First-principles data

formula & symmetry & system & functional & distance from carbon to the furthest atom in its first coordination sphere [Å] & (001) out-of-plane strain [%] \\
\hline
Sn3Si5GeC3 & Cm & +1.5% biaxial strain in the (001) plane & DFT-r2SCAN & 2.278 & -0.487 \\